Calculated properties

Ca atom dissolved interstitially in amorphous HfO2, charge state +2, EF at midgap, averaged over the lowest-energy site of each cell; DFT (r2SCAN) (remark: not checked against measurements; a learned potential made the glass); solution energy relative to bulk Ca: -3.94 eV; incorporation energy relative to an isolated Ca atom: -6.05 eV
Ir atom dissolved interstitially in amorphous Ta3N5, charge state +3, EF at midgap, averaged over the lowest-energy site of each cell; DD-PBE0 on r2SCAN geometries (remark: not checked against measurements; a learned potential made the glass); incorporation energy relative to an isolated Ir atom: -7.05 eV
Bi atom dissolved interstitially in amorphous La2O3, charge state -1, EF at midgap, averaged over the lowest-energy site of each cell; HSE06 on r2SCAN geometries (remark: not checked against measurements; a learned potential made the glass; the glass settled further in some cells; this method may prefer other sites); incorporation energy relative to an isolated Bi atom: -1.24 eV
Mo3Al (space group No. 223), K_Mo, chemical potentials bounded by the elemental phases or spontaneous vacancy formation, competing compounds not considered; DFT (r2SCAN) (remark: not checked against measurements); defect formation energy of dissolved K, Mo-rich chemical potentials, bulk K reference: 7.21 eV; defect formation energy of dissolved K, Al-rich chemical potentials, bulk K reference: 6.87 eV
tungsten mononitride (space group No. 221), Y_W; DFT (r2SCAN) (remark: not checked against measurements); Y impurity formation energy, referenced to bulk Y and bulk W: 1.09 eV
palladium silicide (space group No. 189), Mg_Pd, lowest-energy inequivalent site; optB86b-vdW on r2SCAN geometries (remark: not checked against measurements); Mg impurity formation energy, referenced to bulk Mg and bulk Pd: 0.04 eV
NiSi2 (space group Fm-3m), W on Ni's site, rich limits set by the pure elements or spontaneous vacancies, ignoring other compounds; DFT (r2SCAN) (remark: not checked against measurements); defect formation energy of dissolved W, Ni-rich chemical potentials, bulk W reference: 1.38 eV; defect formation energy of dissolved W, Si-rich chemical potentials, bulk W reference: 1.05 eV
titanium monosilicide (space group No. 62), Mn_Ti; PBEsol on r2SCAN geometries (remark: not checked against measurements); Mn impurity formation energy, referenced to bulk Mn and bulk Ti: 1.87 eV
TiAlN2 (space group I41/amd), Be on Al's site, an ordered alloy; RPBE on r2SCAN geometries (remark: not checked against measurements); Be impurity formation energy, referenced to bulk Be and bulk Al: 0.73 eV
titanium carbide (space group No. 225), Ir_C; RPBE on r2SCAN geometries (remark: not checked against measurements); defect formation energy of dissolved Ir, carbon chemical potential from diamond, Ir from its bulk: 5.45 eV
RhSi (space group Pnma), Au on Si's site, rich limits set by the pure elements or spontaneous vacancies, ignoring other compounds; PBEsol on r2SCAN geometries (remark: not checked against measurements); defect formation energy of dissolved Au, Rh-rich chemical potentials, bulk Au reference: 1.60 eV; defect formation energy of dissolved Au, Si-rich chemical potentials, bulk Au reference: 3.37 eV
molybdenum phosphide (space group No. 187), B bound to the Mo vacancy, B with 3 P and 3 Mo neighbors, incl. vacancy formation, μ_B from α-rhombohedral B, μ_Mo from pure Mo; r2SCAN+rVV10 on rescaled r2SCAN geometries (remark: not checked against measurements); heat of solution without zero-point correction: 4.03 eV
tungsten carbide (space group No. 187), Ir_W; RPBE on r2SCAN geometries (remark: not checked against measurements); Ir impurity formation energy, referenced to bulk Ir and bulk W: 1.87 eV
TaC (space group Fm-3m), Sb on Ta's site, rich limits set by the pure elements or spontaneous vacancies, ignoring other compounds; optB86b-vdW on r2SCAN geometries (remark: not checked against measurements); defect formation energy of dissolved Sb, Ta-rich chemical potentials, bulk Sb reference: 5.49 eV; defect formation energy of dissolved Sb, C-rich chemical potentials, bulk Sb reference: 4.90 eV
extra Co atom in borophosphosilicate glass with 3 B and 2 P per 14 Si, q = 0, ensemble mean over amorphous models, lowest-energy site in each; PBEsol on r2SCAN geometries (remark: not checked against measurements; the glass is a bond-switching model); solution energy relative to bulk Co: 3.19 eV; incorporation energy relative to an isolated Co atom: -2.63 eV
an extra Ta atom in amorphous Ti37Al27C36, relaxed from the largest voids, mean over sites; PBEsol on r2SCAN geometries (remark: not checked against measurements; a learned potential made the glass); solution energy relative to bulk Ta: -0.10 eV